First-principles data

When a H interstitial in NiPt3Si4 (No. 31) is calculated with r2SCAN (remark: in a cell of 16 atoms), the binding energy Eb of one inserted H atom is -1.19 eV and the ΔV on adding one H atom is 5.6 Å3.
We ran r2SCAN on a H interstitial in Y2PtSb2 (No. 160) and found that its binding energy Eb of one inserted H atom is -0.67 eV, its ΔV on adding one H atom is 2.0 Å3 and its net cell magnetic moment change ΔM for one added H atom is 0.00 Bohr magnetons.
We ran r2SCAN+rVV10 on a H interstitial in NbTe4 (No. 130) and found that its binding energy Eb of one inserted H atom is -0.94 eV, its ΔV on adding one H atom is 12.6 Å3 and its net cell magnetic moment change ΔM for one added H atom is 0.00 Bohr magnetons.
We ran r2SCAN on a H interstitial in MgInAlSiO6 (No. 146) (remark: may include the filling of a band) and found that its binding energy Eb of one inserted H atom is -2.87 eV.
When a H interstitial in NaSrBi6 (No. 225) is calculated with r2SCAN+rVV10 (remark: sensitive to the k-mesh), the binding energy Eb of one inserted H atom is -0.82 eV.
When interstitial H in La3Pd2Ga (Cmcm) is calculated with r2SCAN, the binding energy Eb of one inserted H atom is 0.81 eV, the ΔV on adding one H atom is 1.7 Å3 and the net cell magnetic moment change ΔM for one added H atom is 0.00 Bohr magnetons.
When a H interstitial in MgHfPt2Sb2 (No. 115) is calculated with r2SCAN+rVV10, the binding energy Eb of one inserted H atom is -1.13 eV and the ΔV on adding one H atom is 1.9 Å3.
We ran r2SCAN on a H interstitial in stishovite (SiO2) and found that its binding energy Eb of one inserted H atom is -4.94 eV, its ΔV on adding one H atom is 3.4 Å3 and its net cell magnetic moment change ΔM for one added H atom is 1 Bohr magnetons.
When a H interstitial in Sc3Ti6C8 (No. 162) is calculated with r2SCAN, the binding energy Eb of one inserted H atom is 1.37 eV, the ΔV on adding one H atom is -1.4 Å3 and the net cell magnetic moment change ΔM for one added H atom is -0.88 Bohr magnetons.
When a H interstitial in ZrCoNiAl (No. 216) is calculated with r2SCAN, the binding energy Eb of one inserted H atom is -0.25 eV, the ΔV on adding one H atom is 2.9 Å3, the net cell magnetic moment change ΔM for one added H atom is 0.56 Bohr magnetons and the drop in the cell's total magnetization with one H atom added is -0.56 Bohr magnetons.
When interstitial H in Ti2Co3Ni3 (P-6m2) is calculated with r2SCAN, the binding energy Eb of one inserted H atom is 0.17 eV, the ΔV on adding one H atom is 2.1 Å3, the net cell magnetic moment change ΔM for one added H atom is -0.71 Bohr magnetons and the drop in the cell's total magnetization with one H atom added is 0.71 Bohr magnetons.
When a H interstitial in NiB (No. 63) is calculated with r2SCAN, the binding energy Eb of one inserted H atom is -1.57 eV, the ΔV on adding one H atom is 3.5 Å3 and the net cell magnetic moment change ΔM for one added H atom is 0.00 Bohr magnetons.
When a H interstitial in Zr24N31 (No. 6) is calculated with r2SCAN, the binding energy Eb of one inserted H atom is 0.61 eV, the ΔV on adding one H atom is 3.1 Å3 and the net cell magnetic moment change ΔM for one added H atom is 0.00 Bohr magnetons.
We ran PBEsol on interstitial H in Ni3GaSi5 (Imm2) and found that its binding energy Eb of one inserted H atom is -1.25 eV, its ΔV on adding one H atom is 4.0 Å3 and its net cell magnetic moment change ΔM for one added H atom is 0.00 Bohr magnetons.
We ran r2SCAN on a H interstitial in ZrCu2Zn (No. 225) and found that its binding energy Eb of one inserted H atom is -0.07 eV, its ΔV on adding one H atom is 3.0 Å3 and its net cell magnetic moment change ΔM for one added H atom is 0.00 Bohr magnetons.
We ran r2SCAN+rVV10 on interstitial H in Ba5P9 (Fdd2) and found that its binding energy Eb of one inserted H atom is -0.17 eV, its ΔV on adding one H atom is 7.3 Å3 and its net cell magnetic moment change ΔM for one added H atom is 0.00 Bohr magnetons.